Within DFT-PBEsol, the (001) face of ScCa$_{2}$O$_{3}$ in Immm (film thickness 14.8 Å) is found to have a work function of 3.27 eV.